First-principles data

Calculations on a neutral Ni-site vacancy (V(Ni)) in Pd3NiSi4 (Pm) (cell size N_atoms = 32) with GGA-PBEsol yield an electronic density of states near the Fermi level (within about 0.4 eV) of 0.283 states/eV per atom. With r²SCAN, we obtain for In substituting for Ru in RuB (P-6m2) (1 in 18) an electronic density of states near the Fermi level (within about 0.4 eV) of 0.311 states/eV per atom. Calculations on Fe4Pt3Ni (P4/mmm) with PET-OMat-S (machine-learned potential) yield an enthalpy of formation of -0.2 eV atom⁻¹. With HSE, we obtain for the (11-20) wurtzite magnesium monosulfide surface (P63mc) (10.1 Å thick film) a nearest-neighbor distance averaged over all atoms of 2.397 Å, an extent of the slab's atomic coordinates along the surface normal of 8.230 Å and a shortest interatomic distance of 2.353 Å. With r²SCAN, we obtain for a substitutional S impurity at the O site (S(O)) (site 2 of 2) in six-layer hexagonal barium ruthenium trioxide (1-in-18 replacement) an electronic density of states near the Fermi level (within about 0.4 eV) of 0.656 states/eV per atom. With SOGGA, we obtain for a neutral Cu vacancy (site 1 of 4) in Cu9ZnGa2 (P4/mmm) (48-atom cell) an electronic density of states near the Fermi level (within about 0.4 eV) of 0.293 states/eV per atom. Calculations on a slab model of the (101) surface of WSi (around 11 angstroms thick, outermost silicon swapped out for germanium) with r²SCAN yield a workfunction of 4.6 eV. With HSE, we obtain for a substitutional Lu impurity at the Sc site (Lu(Sc)) in ScAgZn2 (Fm-3m) (1-in-8 replacement) (remark: doubtful: it includes the strain energy of another functional's geometry) a substitution energy E_sub of 0.2 eV. With r²SCAN, we obtain for NaBaSrO6At (F-43m) an effective mass of electrons of 0.47 m₀. Calculations on a neutral Sb-site vacancy (V(Sb)) (site 4 of 4) in InGa4AlSb6 (Cm) (cell size N_atoms = 36) with r²SCAN yield a mean outward relaxation of the nearest neighbours around the defect of -0.349 Å and a largest atomic shift in the host crystal of 1.179 Å. With PET-OMAD-S (machine-learned potential), we obtain for Pb3ZnSTe2Se (Pm) an enthalpy of formation of -0.4 eV atom⁻¹. With HSEsol, we obtain for Y2Pt3Cu (P63/mmc) an electronic density of states near the Fermi level (within about 0.4 eV) of 0.303 states/eV per atom. With r2SCAN+rVV10, we obtain for BaNi3 (R-3m) an enthalpy of formation of 0.0 eV atom⁻¹. With mTASK, we obtain for a substitutional P impurity at the S site (P(S)) (site 2 of 3) in NbW3S3Se5 (Pm) (1-in-6 replacement) an electronic density of states near the Fermi level (within about 0.4 eV) of 0.315 states/eV per atom. With HSE06+D3(BJ), we obtain for 1T-tantalum disulphide an electronic density of states near the Fermi level (within about 0.4 eV) of 0.359 states/eV per atom. Calculations on the (1 1 0) Pt5Ge2 surface (C2/c) (9.9 Å thick film) with GGA-PBEsol yield an electronic density of states near the Fermi level (within about 0.2 eV) of 0.558 states/eV per atom.